DFT results

Q: What does DFT-r2SCAN give for Ba substituting for Sr in Sr2IrAuC [P4/mmm] (1 in 12)?
A: The length of lattice vector a is 5.519 Å, the cell length c is 3.837 Å, the avg. dopant–NN distance (2 neighbors) is 2.860 Å and the atomic volume change ΔΩ/Ω0 is 1.145 %.